First-principles data

compound, space group, theory, remark, mixing energy relative to Fe4CoNi2 and Ru4CoNi2 in the Fmm2 structure [meV atom⁻¹]
orthorhombic FeRu3CoNi2, No. 38, r2SCAN, doubtful: the cell and its end members may not have kept one structure, 44.05
Fe3RuCoNi2, Amm2, PBEsol, doubtful: the cell and its end members may not have kept one structure, 63.11
orthorhombic Fe3Ru5Co2Ni4, No. 38, PET-OMat-S (machine-learned potential), doubtful: the cell and its end members may not have kept one structure, 32.32